Calculated properties

Calculations on the reaction Ru(OH)* → Ru* + OH* on Ru(10-11) with r²SCAN+rVV10//rev-vdW-DF2 (remark: this method puts whole depositions too far uphill) yield a reaction energy for separately adsorbed reactants and products of 0.12 eV.
With RPBE//rev-vdW-DF2, we obtain for Al(CH<sub>3</sub>)<sub>3</sub>Cl(a) + MoO<sub>2</sub>Cl(a) → Al(CH<sub>3</sub>)<sub>2</sub>Cl(a) + MoO<sub>2</sub>(CH<sub>3</sub>)Cl(a) on a Mo(110) surface (remark: this method puts whole depositions too far uphill; a pose with a barely broken bond is lower) a reaction energy for separately adsorbed reactants and products of -0.37 eV.
Calculations on the reaction NH3* + F* → NH2* + HF* on Rh(111) precovered with 6.0 N per nm² (1.01 nm² cell) with rev-vdW-DF2 (remark: not checked against measurements; the layer rearranges into a lower form than its reference; the layer has a lower arrangement that the search missed) yield a reaction energy for separately adsorbed reactants and products of 0.50 eV.
With r²SCAN+rVV10, we obtain for the reaction MoH(C5H5)2* + H2 → MoH2(C5H5)* + CpH on amorphous SiO2 with 4.1 OH per nm², carrying the product of O-H* + MoCp2H2 → O-MoH(C5H5)2* + H2 (1.45 nm² cell) (remark: not checked against measurements; one patch of a glass that a learned potential made; the precursor's own reaction is doubtful; the slab has a lower form) a reaction energy between isolated reactants and isolated products of 2.04 eV.
With RPBE//rev-vdW-DF2, we obtain for the reaction Ir(chd)* + O* → Ir(cyclo[CH2CHCHCHCHCH])* + OH* on Ir(111) (chd: 1,3-cyclohexadiene) (remark: this method puts whole depositions too far uphill) a reaction energy for separately adsorbed reactants and products of 0.24 eV.